DFT results

1. C$_{2}$H$_{2}$ + O → CHC + OH reaction with all species adsorbed on W(110): harmonic transition-state theory on rev-vdW-DF2 (remark: this method missed its lab check on barriers) log10 of the forward rate constant in site⁻¹ s⁻¹ at 200 °C and unit coverages -5.7, log10 of the forward rate constant in site⁻¹ s⁻¹ at 300 °C and unit coverages -2.4, log10 of the forward rate constant in site⁻¹ s⁻¹ at 400 °C and unit coverages -0.1, log10 of the reverse rate constant in s⁻¹ at 300 °C, per site at unit coverages 8.6
2. Ni$_{5}$Al$_{3}$ [Cmmm, #65], 0.2 at.% Al excess, a < b: PBEsol + dilute-defect thermodynamics (remark: the same calculation in r2SCAN missed its lab check on diffusion in compounds) E$_{a}$,eff for V_Al-mediated diffusion along [001] at 300 °C (formation + migration) 3.15 eV, E$_{a}$,eff for V_Ni-mediated diffusion along [001] at 300 °C (formation + migration) 2.76 eV, total effective activation energy Q$_{c}$ for diffusion parallel to the c axis by the Al antisite/vacancy defect pair at 300 °C, sum of formation and migration terms 2.70 eV, effective activation energy of Ni interstitial diffusion along the c axis at 300 °C (formation + migration) 4.31 eV
3. WOCl$_{4}$ on clean Si(100)-p(2×2) with buckled dimers, coverage 0.85 per nm², reacted: split into WOCl2 (on Si) and 2 × Cl (on Si), 2 W-Cl bonds opened: RPBE-D3//r2SCAN+rVV10 (remark: the same calculation in r2SCAN+rVV10 missed its lab check; other products may be lower) E$_{ads}$ for reactive adsorption from the gas phase (negative if exothermic) -3.76 eV
4. bilayer van der Waals heterostructure of SnSe$_{2}$ on GaSe in the antiparallel AbbA CbA configuration, sites labeled bottom to top, uppercase for anions and lowercase for cations, strained to the same lattice parameter: HSE06-D3(BJ) on r2SCAN+rVV10 geometries (remark: not checked against measurements) electrostatic potential offset between vacuum plateaus (top minus bottom) -29.3 mV
5. Zn–Pt pair (neutral atoms, isolated), for the lowest-energy unrestricted determinant found: scalar-relativistic r2SCAN number of spin-up minus spin-down electrons with the atoms 1.4 Å apart 0.00, number of spin-up minus spin-down electrons with the atoms 1.5 Å apart 0.00, number of spin-up minus spin-down electrons with the atoms 1.6 Å apart 0.00, number of spin-up minus spin-down electrons with the atoms 1.8 Å apart 0.00, number of spin-up minus spin-down electrons with the atoms 2 Å apart 0.00
6. surface reaction CH$_{2}$C(O)CHCC(ads) → CH$_{2}$CCHCC(ads) + O(ads) on ScSi(010) with mixed Sc/Si termination (c < a < b): optB88-vdW//rev-vdW-DF2 (remark: the same calculation in rev-vdW-DF2 missed its lab check) transition-state energy relative to the adsorbed reactant 1.39 eV
7. oxidation of Si(GeH$_{3}$)(SiH$_{3}$)(OH)-H (a cluster analogue of SiGe) at its Si-H bond by ethaneperoxoic acid in aqueous media, 1 M etchant, +3 explicit H2O, multi-step oxidation: LC-ωPBE-D3(BJ)/SMD//B3LYP-D4 (remark: this method missed its lab check; in ωB97M-V/SMD it lies below a neighboring minimum, so is no barrier from that side) first transition-state Gibbs energy referenced to infinitely separated reactants (silicon–oxygen bond formation and 2 hydrogen transfers, 25 °C) 66.5 kJ mol⁻¹, TS2 free energy vs. free reactants (2 H transfers, 25 °C) 67.3 kJ mol⁻¹
8. a free-standing (100) film of 7 cation layers cut from antipolar orthorhombic (Pbca) Hf0.5Zr0.5O2, indexed on a 10.0 × 5.2 × 5.1 Å cell, Hf and Zr in alternate planes, bare: r2SCAN+rVV10 (remark: not checked against measurements) ⟨d$_{bond}$⟩ in cation layer 7 from the higher-E$_{vac}$ face 2.080 Å
9. amorphous In-Ga-Zn oxide (In:Ga:Zn = 2:2:1), O atom (bonded to 4 In at 2.08 to 2.19 Å), defect-free, quenched sample 7: r2SCAN with semicore states (remark: such values missed their lab check; a learned potential made the glass) ¹⁷O QCC (C_Q) 1.29 MHz
10. 180° ferroelectric domain wall lying in the (21$\bar{3}$0) plane of wurtzite GaP, kinked IDB*, kink spacing 2½ cells, migrating by kink motion: r2SCAN+rVV10 (remark: this method missed its lab check) expansion normal to the domain wall 9 pm
11. α-cristobalite SiO2(101) with 4.9 single silanols per nm², etch step (*O)3Si(OH) + HBr(g) → (*O)3SiBr + H2O(g) (HBr replacing OH), 1.63 nm² cell: ωB97M-V//r2SCAN+rVV10 with a CCSD(T) cluster correction (remark: not checked against measurements) adsorption energy of the reactant in the initial state, negative when bound -0.26 eV, energy change of reaction, separated reactants to products after desorption 0.39 eV, reaction energy to the adsorbed products, referenced to the separated reactants, excluding desorption -0.18 eV, desorption energy of the product molecule 0.57 eV
12. Si$_{0.5}$Ge$_{0.5}$(100)-(2×1), with one H on each dimer atom, etch step (*Ge)2(*GeH)SiH + H2O(g) → (*Ge)2SiH(OH) + *GeH2 (H2O breaking the Si-Ge dimer bond), Si site, starting bonds (Å): H 1.49, Ge 2.38, Ge 2.39, Ge 2.44, cell 1.22 nm²: transition-state theory on rev-vdW-DF2//r2SCAN+rVV10 (remark: r2SCAN+rVV10 missed its lab check on barriers; one random arrangement of the alloy) log10 of the reaction rate per free site (s⁻¹) from the gas at 1 Torr and 25 °C -13.1, log10 of the reaction rate per free site (s⁻¹) from the gas at 1 Torr and 250 °C -6.3, log10 of the reaction rate per free site (s⁻¹) from the gas at 1 Torr and 600 °C -2.6, common logarithm of the elementary-step rate constant in s⁻¹ at 25 °C, referenced to the adsorbed state -5.7